Calculated properties

Task: estimate the HSE result for substitutional Rh on the Zr site (RhZr) in monoclinic zirconia (charge +2, spin 3/2, about C1 symmetry, nucleus: Rh with 6 O at 1.83 to 2.13 Å, part of the defect and with the most spin) (remark: transition-metal guests' couplings missed their lab check; a lower, rearranged state exists; the orbital term is left out, and may be large).
Answer: smallest-magnitude eigenvalue of the ¹⁰³Rh hyperfine tensor A 12.4 MHz, intermediate-magnitude principal value of the ¹⁰³Rh hyperfine tensor 32.2 MHz, ¹⁰³Rh principal hyperfine coupling of largest magnitude 34.5 MHz and core-polarization contribution to the ¹⁰³Rh Fermi-contact hyperfine term 8.36 MHz